Computed values

1. Ca2Pd3Ag14 (R-3m): RPBE (remark: +0.66 eV on another face) O adsorption energy minus CO adsorption energy (RPBE) 1.89 eV